Calculated properties

According to r2SCAN+rVV10 with PBEsol's Born charges and ε∞, SrHfO3 (perovskite, 8 f.u.) with Gd-for-Sr substitution (×2) and Sr vacancy (×1) (most favorable arrangement found, cell and ions relaxed, space group Pm, pseudo-cubic axes with a ≤ b ≤ c, monodomain fixed-strain response at 0 K) (remark: this method missed its lab check) has a mean static relative permittivity of 23.6, a static κ along the a axis of 26.2, a static dielectric constant along b of 22.7 and a static permittivity εc of 21.9.